Q: What does optB88-vdW on rev-vdW-DF2 geometries give for an ordered monolayer of the thiol C6H6S (R-SH → RS* + H*, R = phenyl, H* on a surface anion) on unmodified ZrO2(001) in the monoclinic phase (remark: not checked against measurements; the surface may rebuild to a lower form; a small difference, which magnifies errors)?
A: The reaction energy ΔEr per molecule inserted into the monolayer (from 2.48 to 3.73 molecules/nm², negative if downhill) is -1.4 eV.